Computed values

When Sb incorporated on the Cu sublattice in CuMoO₄-III (substitution level 1/4) is calculated with r²SCAN (remark: not the ground state), the a is 4.666 angstrom, the b lattice parameter is 4.947 angstrom, the cell length c is 5.729 angstrom, the mean dopant-site bond length (CN = 4) is 1.976 angstrom and the change in cell volume per atom is -0.904 %.
We ran HSE06 on the (010) In₄GaP₄Sb surface (space group Imm2) (4.2 Å thin film) and found that its calculated electronic band gap is 1.25 eV.
When Cl incorporated on the F sublattice (site 1 of 3) in BaBOF₃ (space group P2₁/c) (substitution level 1/24) is calculated with PBEsol, the substitution energy is 2.95 eV.
We ran LDA on Au incorporated on the Ru sublattice in Sc₄RuZnGa₂ (space group R3̄m) (substitution level 1/4) and found that its electronic density of states near the Fermi level (within about 0.4 eV) is 0.529 states/eV per atom.
When the (100) IrAl₃ surface (space group P4₂/mnm) (13.1 Å thin film) is calculated with MACE-MPA-0 (machine-learned potential), the surface energy σ is 1.76 J m⁻².
When a neutral Nb vacancy (site 2 of 3) in Nb₅Mo₃ (space group P4/mmm) (32-atom supercell) is calculated with HSE06, the electronic density of states near the Fermi level (within about 0.4 eV) is 0.759 states/eV per atom.
When Nb incorporated on the Sb sublattice (site 1 of 2) in Sc₄Sb₃Se (space group Cmmm) (substitution level 1/12) is calculated with HSE06, the electronic density of states near the Fermi level (within about 0.4 eV) is 0.275 states/eV per atom.
When HfTi2O6 (space group P1) is calculated with HSE06, the calculated largest Eg near the Fermi energy is 4.035 eV and the calculated electronic gap between occupied and empty levels is 4.035 eV.
When Ca incorporated on the Ag sublattice (site 4 of 4) in Ag₄HgGe₂S₇ (space group Cc) (substitution level 1/8) is calculated with r²SCAN, the a is 17.70 angstrom, the b lattice parameter is 6.972 angstrom, the cell length c is 10.54 angstrom, the mean dopant-site bond length (CN = 4) is 2.790 angstrom and the change in cell volume per atom is 2.095 %.
When La incorporated on the Y sublattice in YSc₂Al (space group P4/mmm) (substitution level 1/8) is calculated with PBEsol, the substitution energy is 0.27 eV.
We ran r²SCAN on Sr₂CaAg₂ (space group P4/mbm) and found that its electronic density of states near the Fermi level (within about 0.4 eV) is 0.642 states/eV per atom.
We ran TPSS on a neutral Ta vacancy (site 1 of 2) in TaSi₂C₃ (space group Cm) (36-atom supercell) and found that its electronic density of states near the Fermi level (within about 0.4 eV) is 0.186 states/eV per atom.
We ran r²SCAN on a neutral Li interstitial in Ba₃TiFe₂O₉ (space group P3̄m1) (30-atom supercell) and found that its total spin magnetic moment of the cell is 17 μ_B and its maximum local spin moment is 3.569 μ_B.
When Te incorporated on the S sublattice (4-fold site) in MgV₄S₈ (space group F4̄3m) (substitution level 1/32) is calculated with optPBE-vdW (remark: doubtful: it includes the strain energy of another functional's geometry), the substitution energy is 1.63 eV.
When tetragonal rutile VO₂ is calculated with HSE06, the spin polarisation in the vicinity of the Fermi level is 99.92 % and the maximum local spin moment is 0.891 μ_B.
We ran r²SCAN on the (101) tetragonal scheelite BiVO₄ surface (9.3 Å thin film) and found that its surface energy σ is 0.40 J m⁻².
We ran MACE-MPA-0 (machine-learned potential) on a neutral Si vacancy (site 1 of 7) in Ge₅Si₇C₄ (space group P1) (32-atom supercell, referenced to the pure elements) (remark: doubtful: a label or description may not fit the structure that was computed) and found that its formation energy E_f is -0.16 eV.
We ran r²SCAN on In substituting for Al in Ni4AlGe (space group Pmc21) (1 in 4) and found that its a is 3.794 angstrom, its b lattice parameter is 7.349 angstrom, its cell length c is 5.011 angstrom, its mean dopant-site bond length (CN = 10) is 2.567 angstrom and its change in cell volume per atom is 2.751 %.
We ran LDA on Ge₅SSe₃Te (space group R3m) and found that its calculated lowest direct band-gap energy E_dir is 0.524 eV.
We ran r2SCAN+D3(BJ) on a sheet of Ti2Te2P (space group R-3m) (2 layers) and found that its WF is 5.03 eV.
When the (100) surface of MgZnO2 (space group Pmmn) (7.5 Å film) is calculated with PBEsol, the surface energy σ is 1.97 J m⁻².
We ran PBEsol+DMFT on PtNi₆Zn₂ (space group C2/m) and found that its calculated electronic band gap is 0.00 eV.
We ran r²SCAN on Co incorporated on the Fe sublattice (site 4 of 4) in Fe₁₅Ni (space group Pm3̄m) (substitution level 1/30) and found that its a is 5.709 angstrom, its mean dopant-site bond length (CN = 8) is 2.452 angstrom and its change in cell volume per atom is -0.340 %.
We ran PBEsol on Cd substituting for Pd (site 4 of 4) in Sc3Pd7 (space group P-1) (1 in 21) and found that its electronic density of states near the Fermi level (within about 0.4 eV) is 0.312 states/eV per atom.
We ran PBEsol on the (010) Y₂CoMnO₆ surface (space group P2₁/c) (11.1 Å thin film) and found that its WF is 4.80 eV.
When Sb incorporated on the Ir sublattice in RhIr₂Te₆ (space group C2/m) (substitution level 1/12) is calculated with PBEsol, the substitution energy is 1.72 eV.
When NaCuP6O16 (space group C2/m) is calculated with r²SCAN, the volume per atom is 11.6 Å3/atom.
We ran LDA on the (100) Ni₅In surface (space group Cmmm) (5.5 Å thin film) and found that its calculated electronic band gap is 0.00 eV.
When FeCo₄Ni (space group P3m1) is calculated with MEAM (force field), the K0 is 205 GPa.
We ran r²SCAN on the (101) La₅Ag₄Cu surface (space group P4/mmm) (14.5 Å thin film) and found that its WF is 3.15 eV.
We ran HSE06+D3(BJ) on neutral antisite Se on the Pt sublattice (site 2 of 5) in Pt₅S₂Se₃Te₅ (space group P3m1) (60-atom supercell, referenced to the pure elements) (remark: doubtful: it includes the strain energy of another functional's geometry) and found that its formation energy E_f is 1.81 eV.
We ran HSE06 on the (100) Sc₄CS₃ surface (space group I4/mmm) (12.6 Å thin film) (remark: doubtful: it includes the strain energy of another functional's geometry) and found that its surface energy σ is 0.64 J m⁻².